According to r²SCAN, amorphous Co₇₄Zr₁₅Ta₁₁ (remark: a learned potential made the glass) has a density of 9.698 g/cm³, a mean coordination of 12.5, a mean bond length of 2.665 Å and a formation energy of -0.0126 eV/atom.
At the r²SCAN+rVV10 level, amorphous 66ZnO·30.9GeO₂·3.1In₂O₃ (remark: a learned potential made the glass) shows a density of 5.428 g/cm³, a Young's modulus of 90.9 GPa, a mean coordination of the cations of 4.50, a mean bond length of 1.948 Å and a formation energy of -1.67 eV/atom.